Simulation summary

* an O vacancy with 2 Al in place of 2 Hf beside it near the interface of amorphous HfO2 on amorphous SiO2, 1.2 Å into the amorphous HfO2 from interface 1: HSE06 (remark: one site in one model; one charge is only metastable; the glass itself may hold the carrier; a nearby site is lower; a lower state of another sort isn't counted; includes a wider rearrangement of the stack; this method missed its lab check) transition level above valence band of amorphous HfO2 (0/-1) 6.18 eV
* O_i point defect near the interface of a-HfO₂ on a-Al₂O₃, a-HfO₂ side, 5.8 Å from interface 1, nearest neighbors 3 Hf and 1 O (q = +2), 4 Hf (q = -2): r2SCAN (remark: one site in one model; a metastable level in HSE06; the glass itself may hold the carrier; includes a wider rearrangement of the stack; the defect moves or rebonds away from this site; not converged with the cell's size; its depth differs with its charge; the same calculation in HSE06 missed its lab check) transition level above valence band of amorphous HfO2 (0/-1) 0.66 eV, transition level above valence band of amorphous HfO2 (-1/-2) 0.31 eV